When the Ti_Al-Hf_Al complex in wurtzite aluminum nitride in P6_3mc (charge 0, spin 1, about C1 symmetry, nucleus: Hf with 4 N at 2.02 to 2.09 Å, part of the defect, 2.91 Å from the atom with the most spin) is calculated with r2SCAN on HSE06 geometries (remark: hardly checked against measurements for such a metal; the isotropic part lacks core polarization), the isotropic ¹⁷⁷Hf hyperfine coupling a is 21.6 MHz and the axial ¹⁷⁷Hf hyperfine coupling b (A∥ = a + 2b) is 10.7 MHz.
When H overlayer of adatoms on Al-terminated Ni2Al3(10-11) (1.21 nm² cell) is calculated with optB88-vdW//rev-vdW-DF2 (remark: not checked against measurements), the mean formation energy per adsorbate (0.8 per nm², against H2(g)) is -0.47 eV, the mean formation energy per adsorbate (4.1 per nm², against H2(g)) is -0.37 eV, the mean formation energy per adsorbate (10.8 per nm², against H2(g)) is -0.22 eV and the mean formation energy per adsorbate (12.4 per nm², against H2(g)) is -0.21 eV.
We ran LC-ωPBE-D3(BJ)/SMD//B3LYP-D4 on aqueous Ge-Si scission with OH⁻ as the etching species (GeH2(SiH3)-SiH3 cluster for SiGe) (1 further explicit water, etchant at 1 mol/L, direct path with no adduct) (remark: this method missed its lab check; with so few waters the barrier may be far off; ωB97M-V's barriers for Ge and SiGe are far above those from measured etch rates) and found that its Gibbs energy barrier at 25 °C (largest rise from the reactants or any minimum reached first) is 105.6 kJ/mol and its log10 of the Eyring rate per bond in s⁻¹ (25 °C, 1 mol/L of etchant) is -5.7.
When the reaction P=O + HCl → P(Cl)-OH of one molecule with one P=O bond in PSG with a 1:8 P:Si atomic ratio (modeled as Si32P4O74) (at the bond with the lowest transition state found) is calculated with r2SCAN+rVV10 (remark: barely checked against measurements; the glass is a bond-switching model; probably about 0.2 eV too low, to judge by coupled cluster on molecules), the activation barrier (from the molecule's lowest state beside the bond) is 1.10 eV.
When Cd migration by the vacancy mechanism in NbN in P-6m2 (on N's site, paired with a vacancy of N) is calculated with RPBE on r2SCAN geometries (remark: the same calculation in r2SCAN missed its lab check; an upper bound; a structure wasn't relaxed in its final electronic state), the activation energy of diffusion at a fixed vacancy concentration is 1.98 eV.
When an O atom (bonded to 3 In and 1 Ga; 2.96 Å from the defect) at an O vacancy (charge 0; the missing O was bonded to 2 In and 1 Ga; nearest metals In at 1.3 Å, In at 1.9 Å, Ga at 2.6 Å, Zn at 3.1 Å and In at 3.9 Å) in amorphous In-Ga-Zn oxide (In:Ga:Zn = 4:1:1) is calculated with LAK on r2SCAN geometries (remark: such values missed their lab check; a learned potential made the glass), the quadrupole coupling C_Q of ¹⁷O is 3.71 MHz.
We ran CCSD(T)//ωB97X-D3(BJ) on gaseous CoMe(CO)3 (name: tricarbonyl(methyl)cobalt) (remark: not checked against measurements; spin-contaminated) and found that its anion vertical detachment energy is 2.46 eV.
We ran LAK on r2SCAN geometries on a Zn atom (bonded to 4 O; 2.85 Å from the defect) at an O vacancy holding one H (charge +1; as H on metal; the missing O was bonded to 1 In and 3 Zn; nearest metals Zn at 1.8 Å, In at 2.1 Å, Zn at 2.5 Å, Zn at 2.6 Å and Zn at 2.9 Å) in amorphous InZnO_x (In/Zn = 1/3) (remark: such values missed their lab check; a learned potential made the glass) and found that its quadrupole coupling C_Q of ⁶⁷Zn is 31.3 MHz.
We ran ωB97X-D3(BJ) on the transition state for conversion of MoOClI3 and HI into MoOI4 and HCl by homogeneous vapor-phase protonolysis (singlet path) and found that its magnitude of the imaginary frequency is 356 cm-1 and its total Hirshfeld charge on the first reactant's atoms is -0.11 e.
When the Mg_B-Mg_B complex in h-boron nitride in P6_3/mmc (at the measured lattice, charge -2) is calculated with DFT-r2SCAN (remark: such values missed their lab check), the initial-state N 1s binding-energy shift from the perfect crystal (one atom 1.2 Å from the defect's centre) is -3.65 eV, the initial-state N 1s binding-energy shift from the perfect crystal (one atom 2.2 Å from the defect's centre) is -3.18 eV, the initial-state N 1s binding-energy shift from the perfect crystal (one atom 2.3 Å from the defect's centre) is -3.45 eV, the initial-state N 1s binding-energy shift from the perfect crystal (one atom 2.7 Å from the defect's centre) is -1.77 eV, the initial-state N 1s binding-energy shift from the perfect crystal (one atom 2.8 Å from the defect's centre) is -3.79 eV and the initial-state N 1s binding-energy shift from the perfect crystal (one atom 2.9 Å from the defect's centre) is -1.23 eV.
When the aqueous oxidation of the Ge-Si bond of Ge(OH)-Si at a corner of a ten-atom cage cut from silicon and capped with H, as on a (111) face, with Si elsewhere (a cluster model of SiGe) by H2O2 (3 further explicit waters, etchant at 1 mol/L, multistep oxidation) is calculated with LC-ωPBE-D3(BJ)/SMD//B3LYP-D4 (remark: this method missed its lab check), the Gibbs energy of the reactant complex relative to the separated reactants (25 °C) is 18.0 kJ/mol, the Gibbs energy of the first transition state relative to the separated reactants (Si-O forms and 3 H transfers, 25 °C) is 83.5 kJ/mol, the Gibbs energy of the first intermediate relative to the separated reactants (with the bond whole, 25 °C) is 82.4 kJ/mol, the Gibbs energy of the second transition state relative to the separated reactants (Ge-Si breaks, 25 °C) is 108.3 kJ/mol, the Gibbs energy of the second intermediate relative to the separated reactants (with the bond broken and nothing in its place, 25 °C) is 83.1 kJ/mol and the Gibbs energy of the third transition state relative to the separated reactants (Ge-O forms, O-O breaks and 2 H transfers, 25 °C) is 121.3 kJ/mol.
When the H_i-Hf_Al complex in theta-aluminium oxide in C2/m (charge +1, spin 1/2, on the Al site with 6 O at a mean 1.93 Å, about Cs symmetry, nucleus: O with 4 Al at 1.79 to 2.00 Å, 2.48 Å from the atom with the most spin, mean of 2 alike) is calculated with DFT-HSE06 (remark: this charge is never the stable one), the principal ¹⁷O hyperfine value (smallest in size) is -9.47 MHz, the principal ¹⁷O hyperfine value (middle in size) is -9.53 MHz, the principal ¹⁷O hyperfine value (largest in size) is -13.8 MHz and the core-polarization part of the isotropic ¹⁷O hyperfine coupling is 0.73 MHz.
We ran DFT-HSE06 on the Mn_Ga-Mg_Ga complex in wurtzite gallium(III) nitride in P6_3mc (charge 0, spin 3/2, about Cs symmetry, nucleus: Ga with 4 N at 1.94 to 1.95 Å, 3.22 Å from the atom with the most spin, mean of 2 alike) (remark: the isotropic part lacks core polarization) and found that its principal ⁶⁹Ga hyperfine value (smallest in size) is 16.7 MHz, its principal ⁶⁹Ga hyperfine value (middle in size) is 17.9 MHz and its principal ⁶⁹Ga hyperfine value (largest in size) is 22.1 MHz.
We ran rev-vdW-DF2//r2SCAN+rVV10 on the etch step *OH + *OH → *O + H2O(g) (H2O forming from OH and a neighbouring OH; once the site has reacted with 2 HCl) on clean (110) facet of rutile-structured TiO2 (1.15 nm² cell) (remark: not checked against measurements; sensitive to the slab's thickness; the initial surface may have a lower form) and found that its reaction energy (to the separated products) is 1.90 eV and its reaction energy (to the adsorbed products, before desorption) is 0.41 eV.
We ran r2SCAN+rVV10 on the reaction GeH3SiH3(g) + H* → SiH3* + GeH4(g) (exchange with a surface group; the molecule's Si atom gives one of its own H atoms to the leaving group, and takes the surface's) at a surface Si atom on H-Si(111) surface (1.15 nm² cell) and found that its length of the new Si-Si bond in the product is 2.34 Å and its length of the new Si-H bond in the product is 1.49 Å.
When the reaction C2H2* → 2 CH* on Si-terminated Mo3Si(110) precovered with 11.8 N per nm² (1.35 nm² cell) is calculated with harmonic transition-state theory on RPBE//rev-vdW-DF2 (remark: the surface itself rearranges; the layer rearranges into a higher form than its reference, and a lower one may exist; the layer has a lower arrangement that the search missed; the layer rearranges into a lower form than its reference; may include a further rebuilding of the surface), the log10 of the forward rate constant in s⁻¹ (200 °C) is 3.1, the log10 of the forward rate constant in s⁻¹ (300 °C) is 4.8, the log10 of the forward rate constant in s⁻¹ (400 °C) is 6.0 and the log10 of the backward rate constant in s⁻¹ (300 °C, per site at unit coverages) is -3.1.